With r2SCAN+rVV10, we obtain for polar orthorhombic (Pca21) ZrO2 with Ba on 6.25% of the cation sites and compensating vacancies on 3.12% of the O sites (clamped to the polar phase's (111) plane at 0% biaxial strain, in its own lowest orientation, one quasi-random Zr30Ba2O62 cell) a mean Bader charge on Ba atoms of 1.54 e, a mean Bader charge on Zr atoms of 2.68 e and a mean Bader charge on O atoms of -1.34 e. Calculations on gaseous CHI2 (name: diiodomethyl radical) with binary-encounter-Bethe (BEB) theory on G0W0 levels//ωB97X-D3(BJ) (remark: not checked against measurements) yield a total electron-impact ionization cross section at 10 eV of 0.304 Å², a total electron-impact ionization cross section at 12 eV of 1.70 Å², a total electron-impact ionization cross section at 15 eV of 4.12 Å², a total electron-impact ionization cross section at 20 eV of 7.45 Å², a total electron-impact ionization cross section at 30 eV of 11.3 Å² and a total electron-impact ionization cross section at 50 eV of 13.5 Å². Calculations on magnesium incorporated on nickel sites at the Σ9 symmetric tilt GB (plane (221), rotation axis [11̄0]) in CsCl-type NiAl (solute coverage of 4.06 nm⁻²) with DFT-r2SCAN (remark: a lower structure may exist) yield a min. Mg-Ni interatomic distance, d_min of 2.42 Å, a min. Mg-Al interatomic distance, d_min of 2.63 Å and an extra boundary-normal displacement of the grains compared with the clean boundary (positive = expansion) of 0.36 Å. With r2SCAN+rVV10, we obtain for BCl₃ adsorbed on the α-quartz SiO₂(0001) surface bearing 9.7 F atoms per nm² (molecularly adsorbed at 0.70 per nm²) a deformation energy of the substrate of 0.01 eV, an adsorbate distortion energy of 0.00 eV, an adsorbate-surface interaction energy E_int at the adsorbed geometry of -0.30 eV, a nonlocal dispersion component of E_ads of -0.19 eV, a zero-point energy change upon adsorption (ΔZPE) of 0.01 eV and an ω_max of the adsorbate (harmonic) of 955 cm-1. With DFT-PBEsol, we obtain for hafnium (P6₃/mmc, hexagonal) (pure shear stress on the (0001) plane in the [21̄1̄0] direction) (remark: not checked against measurements) a critical engineering shear strain at the stress peak of 17.5 %. Calculations on a Ga atom (bonded to 4 O; 3.37 Å from the defect) at interstitial H (charge -1; as H on metal; nearest metals Ga at 1.5 Å, Ga at 2.5 Å, Ga at 2.8 Å, Ga at 2.9 Å and Ga at 2.9 Å) in amorphous Ga-Zn oxide (Ga:Zn = 5:1) with LAK on r2SCAN geometries (remark: such values missed their lab check; a learned potential made the glass; usually not the lowest form at this charge; includes a lasting rearrangement of the glass) yield a ⁷¹Ga quadrupole coupling constant (C_Q) of 19.9 MHz. Calculations on La on a Hf site at the (011) twin boundary of monoclinic HfO₂ (q = -1, 1 solute atom per 1.13 nm²) with DFT-r2SCAN (remark: not checked against measurements; no finite-size charge correction; the two grains differ in potential) yield an E_seg,min (from a substitutional site in bulk HfO₂, negative if bound) of -1.45 eV. With DFT-r2SCAN, we obtain for interstitial H in amorphous InGaZnO4 of low density (4.75 g/cm³) (mean over samples, Fermi level at the conduction band minimum, against ½H2) (remark: a learned potential made the glass; the activation energy is too high, to judge by measurements) a ΔEf(min) + ΔEm(long-range) for charge state +1 of 0.28 eV. Calculations on the band of the twist of CH2 bonded to C and Si (mixed with the rock of CH3 bonded to C; one mode per cell) at the reacting site after the step N-H* + Si(nPr)(OMe)3 → N-Si(nPr)(OMe)2* + MeOH on β-Si₃N₄(0001) with surface densities of 6.0 nm⁻² for NH₂ and 6.0 nm⁻² for NH (cell area 1.5 nm²) with DFT-PBEsol (remark: such values missed their lab check in r2SCAN+rVV10; the product may have lower forms) yield a wave number (harmonic) of 972 cm-1. With ωB97M-V//r2SCAN+rVV10, we obtain for the reaction Mn* + 2 Cl* + 2 CF3COOH(g) → Mn vacancy + Mn(CF3COO)2(g) + 2 HCl(g) at a top Mn atom (originally bonded to 5 Cl) on MnCl2(10-14) (1.58 nm² cell) (remark: r2SCAN+rVV10 missed its lab check on which materials etch) a ΔE_overall per atom removed of 3.34 eV. Calculations on diffusion of Co along the (101̄3)[12̄10] symmetric tilt GB in hcp Ru with DFT-PBEsol (remark: the same calculation in r2SCAN missed its lab check) yield a diffusion activation energy along [12̄10], including any defect formation of 3.31 eV, a diffusion activation energy along [303̄2̄], including any defect formation of 5.02 eV, an activation energy difference relative to bulk diffusion, along the easiest direction of -1.88 eV and a minimum Qgb plus segregation energy, relative to lattice diffusion of -2.16 eV. With harmonic transition-state theory on rev-vdW-DF2, we obtain for the bond-breaking step that turns adsorbed CH₃CH₂CH₂ into adsorbed CH₃CHCH₂ plus hydrogen adatom on Al/Ru-terminated RuAl(110) (remark: this method missed its lab check on barriers) a log10 of the forward rate constant in s⁻¹ at 200 °C of 13.0, a log10 of the forward rate constant in s⁻¹ at 300 °C of 13.0, a log10 of the forward rate constant in s⁻¹ at 400 °C of 13.1 and a log10 of the reverse rate constant in s⁻¹ at 300 °C, per site at unit coverages of 7.8. With DFT-PBEsol, we obtain for diffusion of the pair of substitutional Ru and a vacancy on Ti sites along the (011) twin boundary in C54 TiSi2 (lattice parameters labelled so that a < b < c) (remark: not checked against measurements) a migration barrier along [011̄] of 4.21 eV. Calculations on gaseous AlH2(OSiMe3) (name: dihydrido(trimethylsiloxo)aluminium) with binary-encounter-Bethe (BEB) theory on G0W0 levels//ωB97X-D3(BJ) (remark: not checked against measurements) yield an electron energy at the ionization cross section maximum of 70 eV. Calculations on the etch step (*Si)2(*SiH)Si• + CH2F2(g) → (*Si)2(*SiH)SiF + CH2F(g) (the dangling bond taking F from CH2F2) on (2×1) Si(100) with one hydrogen atom chemisorbed on each atom of the surface dimers (1.18 nm² surface cell) with r2SCAN+rVV10 (remark: not checked against measurements) yield an E_ads of the reactant (negative if bound) of -0.20 eV, a ΔE (separated reactants → separated products) of -0.67 eV, an energy change on forming the adsorbed products from the separated reactants of -0.90 eV and an energy required to desorb the volatile reaction product of 0.23 eV. Calculations on a freestanding [001]-oriented nanowire, 0.48 nm in diameter, of ditungsten nitride (I4₁/amd, tetragonal) (12 atoms/cell, cell formula W₈N₄) with DFT-r2SCAN (remark: magnetic here, unlike the bulk, perhaps spuriously; functionals differ widely on its moments; another spin state competes) yield a calculated electronic band gap of 0.23 eV. Calculations on the band of the C-H stretch of CH3 bonded to three Mo (one mode per cell) at the reacting site after the step AlMe2(OiPr) → AlMe(OiPr)* + Me* on clean (110) surface of molybdenum (cell area 1.1 nm²) with DFT-PBEsol (remark: the product may have lower forms) yield an average interatomic distance in the bonds that stretch of 1.126 Å. Calculations on the gas-phase dissociative ionization e⁻ + Si(NMe2)2(OEt) → Si(NMe2)(OEt) + NMe2⁺ (rearranged) + 2 e⁻ with PBE0-D3(BJ)//ωB97X-D3(BJ) (remark: not checked against measurements) yield a 0 K thermochemical limit for the reaction of 7.79 eV. With DFT-r2SCAN, we obtain for Sb on Ni's site in NiSi2 (Fm-3m) a q_Bader(Sb) of 0.01 e, a μ(Sb) of 0 μB, a defect relaxation volume of 28.8 Å³ and a closest Sb-Si contact of 2.63 Å. Calculations on the reaction Al(CH3)3(g) → Al(CH3)2* + CH3* (dissociative adsorption) at the two atoms of one dimer (bare As and bare As) on clean c(4×4)β-reconstructed AlAs(001) surface (dimer at the middle position of its block, surface cell of 1.28 nm²) with HSE06-D3(BJ)//r2SCAN+rVV10 (remark: its k-points omit Γ, so the gap may be too wide) yield a calculated thin-slab Eg including surface states prior to reaction of 1.63 eV, a highest occupied level of the slab relative to the vacuum level before the reaction of -5.55 eV, an E_LUMO of the slab vs. vacuum (before the step) of -3.92 eV, a calculated thin-slab Eg at the TS including surface states of 1.16 eV and a calculated gap between the highest occupied and lowest unoccupied levels of the thin slab bearing the adsorbed products (surface states included) of 1.71 eV. With ωB97M-V/SMD//B3LYP-D4, we obtain for the splitting of the silicon model compound Si(OH)₃-SiH₂F at the Si-Si bond by the OH⁻ anion in water (3 added explicit waters, c(etchant) = 1 mol/L, along the associative path) (remark: this method missed its lab check) a ΔEel(separated reactants → reactant complex) of -93.2 kJ/mol, an electronic energy of TS1 (Si–O bond formation and H transfer) relative to the separated reactants of -55.2 kJ/mol, an electronic energy of INT1 (adduct) relative to the isolated reactants of -85.3 kJ/mol, a TS2 electronic energy referenced to the free reactants (Si-Si bond-breaking step) of -62.1 kJ/mol, an Eel(INT2, bond cleaved, new group on the center) − Eel(separated reactants) of -107.3 kJ/mol and a ΔEel of the H-transfer transition state TS3 vs. separated reactants of -93.7 kJ/mol. With rev-vdW-DF2, we obtain for the reaction H2O* + O* → 2 OH* on Si-terminated NbSi2(10-12) precovered with 13.7 O per nm² (1.53 nm² cell) (remark: this method missed its lab check on clean surfaces' barriers; the surface itself rearranges; the layer rearranges into a lower form than its reference; the layer rearranges into a higher form than its reference, and a lower one may exist; the layer has a lower arrangement that the search missed; may include a further rebuilding of the surface; the barrier may be too low, as DFT didn't follow the whole path) an Ea relative to separately adsorbed reactants of 0.04 eV. With DFT-HSE06, we obtain for a Cr substitutional on Al in wurtzite aluminum nitride (P6₃mc, hexagonal) (spin magnetic moments of 1 and 2 μB in charge states +2 and +1, respectively) (remark: such values missed their lab check) a free-to-bound emission linewidth at 0 K (electron capture in charge state +2) of 0.63 eV. Calculations on SiCl3OCH3 adsorbed on Si-terminated ZrSi2(021) (axes c < a < b) with rev-vdW-DF2 (remark: an adsorbed state has a lower form, perhaps behind a barrier) yield an adsorption-induced change in zero-point energy of 0.02 eV, a net Bader charge of the adsorbate of -0.06 e, a ΔΦ upon adsorption (1 adsorbate per 0.92 nm²) of -0.28 eV and an ω_max of the adsorbate (harmonic) of 3030 cm-1. Calculations on the gas-phase ligand exchange TiH(N(CH3)2)2Cl + SiH4 → TiH2(N(CH3)2)2 + SiH3Cl with transition-state theory with Eckart tunneling on ωB97M-V//ωB97X-D3(BJ) (remark: not checked against measurements; a lower saddle may exist; one step's saddle wasn't found in DFT) yield a log₁₀ reaction probability per collision (100 °C, high-pressure limit) of -21.9, a log₁₀ reaction probability per collision (200 °C, high-pressure limit) of -18.3, a log₁₀ reaction probability per collision (300 °C, high-pressure limit) of -16.0 and a log₁₀ reaction probability per collision (400 °C, high-pressure limit) of -14.3. With LAK on r2SCAN geometries, we obtain for La-doped InGaZnO₄ (R3m, 6.25% of Zn sites, 7.7×10²⁰ cm⁻³) (crystalline, Ga and Zn in distinct layers, ordered neutral dopants, lattice constants fixed at pristine r2SCAN values, SOC neglected) (remark: the same calculation in HSE06 missed its lab check) a Fermi level position above the VBM of 3.037 eV, a shift of the absorption edge to higher energy of 1.067 eV, an electron optical effective mass of 0.400 m_e and an ωp (unscreened) of 1.63 eV. With rev-vdW-DF2, we obtain for an ordered monolayer of the alcohol C18H38O (R-OH → RO* + ½ H2, R = octadecyl) on bare Ir(111) (5.24 molecules per nm², 1 per cell) (remark: this kind of calculation missed its lab check; such changes were mostly too negative) an overlayer-induced change in work function ΔW of -1.24 eV. With LAK on r2SCAN geometries, we obtain for an O atom (bonded to 2 In, 1 Ga and 1 Zn; 3.25 Å from the defect) at interstitial H (charge -1; as H on metal; nearest metals Zn at 1.6 Å, In at 1.9 Å, Ga at 3.4 Å, Zn at 3.5 Å and Zn at 3.5 Å) in a-InGaZnO (In:Ga:Zn = 2:1:2) (remark: such values missed their lab check; a learned potential made the glass; usually not the lowest form at this charge) a ¹⁷O quadrupole coupling C_Q (eQV_zz/h) of -1.88 MHz. With ωB97M(2) with measured sublimation enthalpies and rev-vdW-DF2's formation energy of the solid, we obtain for the reaction Mo((CH3)3CN)2(N(CH3)2)2(g) + 4 Si2Cl6(g) → MoSi2(s) + 6 SiCl4(g) + 2 CH3C(CH2)CH3(g) + 2 CH3NCH2(g) + 2 H2(g) + N2(g) (remark: the same calculation in ωB97M-V missed its lab check) a reaction enthalpy at 298 K of 0.27 eV. With LAK on r2SCAN geometries, we obtain for F-43m GaAs containing 6.9×10²⁰ cm⁻³ of B_Ga defects (3.12% of Ga sites) (neutral dopants on a regular lattice, r2SCAN cell of the dopant-free crystal, SOC off) (remark: not checked against measurements) a shift with doping of the lowest-lying state of the split conduction band minimum (CBM) of -0.146 eV, a spectral weight of the lowest level of the split conduction band edge of 77 %, a change in energy on doping of the second-lowest level arising from the conduction band edge splitting of 0.196 eV and an unfolding weight of the second CBM sublevel in order of increasing energy of 21 %. Calculations on an In atom (bonded to 6 O; 2.72 Å from the defect) at an O vacancy (charge +2; the missing O was bonded to 2 In and 2 Zn; nearest metals Zn at 1.8 Å, In at 2.6 Å, Zn at 2.6 Å, In at 2.7 Å and In at 3.4 Å) in a-InGaZnO (In:Ga:Zn = 2:1:3) with LAK on r2SCAN geometries (remark: such values missed their lab check, which had only other elements; a learned potential made the glass; includes a lasting rearrangement of the glass) yield a QCC C_Q for In-115 of -159 MHz. Calculations on an O atom (bonded to 3 Ga; 3.70 Å from the defect) at an O vacancy (charge 0; the missing O was bonded to 1 In, 1 Ga and 1 Zn; nearest metals Ga at 1.6 Å, Zn at 1.8 Å, In at 2.5 Å, Zn at 3.2 Å and Ga at 3.3 Å) in amorphous In-Ga-Zn oxide (In:Ga:Zn = 1:2:1) with DFT-r2SCAN (remark: such values missed their lab check; a learned potential made the glass) yield a ¹⁷O quadrupole coupling C_Q (eQV_zz/h) of 5.15 MHz and a quadrupolar asymmetry parameter ηQ of 0.53.